Computed values

* wurtzite Al₀.₆₇Sc₀.₃₃N with 8.33% Y on the cation sublattice, (0001) film at +1% biaxial strain, one quasi-random Al28Sc16Y4N48 cell: LDA (remark: the same calculation in r2SCAN+rVV10 missed its lab check) kt^2 34.0 %
* gas-phase dissociative electron attachment e⁻ + SiMe3(OiPr) → SiMe2(OiPr)⁻ + CH3: ωB97M-V//ωB97X-D3(BJ) (remark: not checked against measurements) 0 K thermochemical threshold energy 3.00 eV
* β-trisilicon tetranitride, pair made of a substitutional O impurity at the N site and a N vacancy, charge -1, spin 1/2, on the N site with 3 Si at a mean 1.73 Å and the N site with 3 Si at a mean 1.74 Å, about Cs symmetry, nucleus: Si with 2 N at 1.90 to 1.91 Å and 2 Si at 2.33 Å, with the most spin: PBEsol on HSE06 geometries (remark: the isotropic part lacks core polarization) isotropic hyperfine interaction with the ²⁹Si nucleus -218 MHz, axial component b of the ²⁹Si hyperfine tensor (A∥ = a + 2b) -66.0 MHz
* WOBr₂⁻ + Br dissociation channel of electron attachment to an isolated WOBr₃ molecule: B2GP-PLYP-D3(BJ)//ωB97X-D3(BJ) (remark: not checked against measurements) 0 K thermochemical threshold energy 1.36 eV
* S atom adsorbed on the clean Ru(0001) surface, coverage 0.99 per nm²: RPBE shortest adsorbate–surface S–Ru distance 2.33 Å
* the reaction Al(hfac)(CH3)* → Al(hfac)* + CH3* on Cu(111), hfac: hexafluoroacetylacetonate: harmonic transition-state theory on optB88-vdW//rev-vdW-DF2 (remark: the same calculation in rev-vdW-DF2 missed its lab check on barriers) 200 °C forward rate constant, log10(k/s⁻¹) 1.2, 300 °C forward rate constant, log10(k/s⁻¹) 3.1, 400 °C forward rate constant, log10(k/s⁻¹) 4.5, log10 of the backward rate constant in site⁻¹ s⁻¹ at 300 °C and unit coverages 11.0
* ScHI₂* → ScI₂* + H* on Al/Sc-terminated Al₃Sc(111): optB88-vdW//rev-vdW-DF2 (remark: the same calculation in rev-vdW-DF2 missed its lab check) forward activation barrier from the adsorbed reactant 0.20 eV
* gaseous ReO2(OH), name: hydroxodioxorhenium: ωB97M-V without VV10//ωB97X-D3(BJ) (remark: not checked against measurements) mean electronic polarisability at zero frequency 7.17 Å³